Crystal & Space group & Functional & Result \\
\hline
AuAs4 & P21/c & r2SCAN & plasma energy 2.97 eV; rms Fermi velocity ⟨v_F²⟩^(1/2) 5.30 ×10⁵ m/s; product of resistivity and mean free path 31.7 ×10⁻¹⁶ Ω m²; minimum unscreened plasma frequency 2.58 eV; ħω_p (max) 3.27 eV; ρλ product along the best axis 25.6 ×10⁻¹⁶ Ω m² \\
TiCu4Zn5 & P4/mmm & r2SCAN & plasma energy 6.18 eV; rms Fermi velocity ⟨v_F²⟩^(1/2) 7.80 ×10⁵ m/s; product of resistivity and mean free path 10.7 ×10⁻¹⁶ Ω m²; minimum unscreened plasma frequency 4.69 eV; ħω_p (max) 6.81 eV; ρλ product along the best axis 9.07 ×10⁻¹⁶ Ω m² \\
CoCrSe4 & P2/m & r2SCAN+rVV10 & plasma energy 3.51 eV; rms Fermi velocity ⟨v_F²⟩^(1/2) 4.01 ×10⁵ m/s; product of resistivity and mean free path 17.1 ×10⁻¹⁶ Ω m²; minimum unscreened plasma frequency 2.67 eV; ħω_p (max) 4.27 eV; ρλ product along the best axis 11.8 ×10⁻¹⁶ Ω m² \\
SrCaAgSn & F-43m & r2SCAN & plasma energy 3.80 eV; rms Fermi velocity ⟨v_F²⟩^(1/2) 5.02 ×10⁵ m/s; product of resistivity and mean free path 20.4 ×10⁻¹⁶ Ω m² \\